Ag2F7Zn2 (space group P-1, #2)
functional: r2SCAN
C45: -10.6 GPa
C46: -3.9 GPa
C56: -2.0 GPa

Ba6CuPt (space group R-3, #148)
functional: r2SCAN
C15: -0.6 GPa